Simulation summary

formula; space group; functional; result
BaSrMgS₃; Pnma; HSE06; theoretical bandgap energy 3.29 eV
AlVO₄; P2/c; r²SCAN; "modulus of the vanadium nuclear quadrupole coupling e²Qq/h 6.09 MHz; maximum vanadium nuclear quadrupole resonance (NQR) frequency 1.24 MHz"
BaCa2Ga4; Immm; r²SCAN; "average atomic basin volume of barium from Bader analysis 27.8 Å3; average atomic basin volume of calcium from Bader analysis 17.2 Å3; average atomic basin volume of gallium from Bader analysis 32.9 Å3"
V₃Rh₄Ga; P2₁; r²SCAN; "V 3d orbital occupancy per atom 3.8; occupied V 3d band center relative to the Fermi level -2.39 eV; Rh 4d orbital occupancy per atom 8.3; occupied Rh 4d band center relative to the Fermi level -3.36 eV; Ga 4s orbital occupancy per atom 1.2; occupied Ga 4s band center relative to the Fermi level -7.73 eV"
Sr₂Ca₃Ga₄; P2₁/c; r²SCAN; "stiffness matrix element C11 54.3 GPa; stiffness matrix element C12 24.8 GPa; stiffness matrix element C13 24.1 GPa; stiffness matrix element C22 47.9 GPa; stiffness matrix element C23 24.2 GPa; stiffness matrix element C33 30.8 GPa"
TaFe₂B₄; Immm; r²SCAN; "G-modulus 203 GPa; E-modulus 480 GPa; ν 0.18; theoretical density 9.23 g/cm^3; bulk modulus of elasticity 252 GPa; Ranganathan–Ostoja-Starzewski anisotropy index 0.08"
Nb₂V₃Al; P6₃/mmc; r²SCAN; "Im ε_inter at ħω = 0.5 eV 93; Im ε_inter at ħω = 0.75 eV 64; Im ε_inter at ħω = 1 eV 54; Im ε_inter at ħω = 1.25 eV 39; Im ε_inter at ħω = 1.5 eV 31; Im ε_inter at ħω = 2 eV 26"
Mg₈Au₂In; Imm2; r²SCAN; volume 20.6 A^3/atom